Calculated properties

SiO2-B2O3-Al2O3 glass (23.8 mol% B2O3 and 8.6 mol% Al2O3, balance SiO2) by r2SCAN+rVV10 (remark: a learned potential made the glass; the cells have voids; this method failed its lab check; its conductivities tend to be low) → 600 K thermal conductivity by the Allen-Feldman (AF) method 1.02 W/m·K